Simulation summary

With r2SCAN, we obtain for ZnAu2SiO4 in Pc a magnetic moment of 0.00 μB per atom.
With r2SCAN, we obtain for LaPd2In2 in P21/m a magnetic moment of 0.00 μB per atom.
With r2SCAN, we obtain for Lu2CdO4 in Fd-3m a magnetic moment of 0.00 μB per atom.
Calculations on Sr3Al2O6 in R3 with r2SCAN yield a magnetic moment of 0.00 μB per atom.
Calculations on Zn15NiW8O32 in P1 with r2SCAN+U yield a magnetic moment of 0.00 μB per atom.
Calculations on ZrTi2N in C2/m with r2SCAN yield a magnetic moment of 0.00 μB per atom.
With r2SCAN, we obtain for Ca2Al2O5 in Ima2 a magnetic moment of 0.00 μB per atom.
With r2SCAN+U, we obtain for Li6Mn2O7 in C2/c a magnetic moment of 0.00 μB per atom.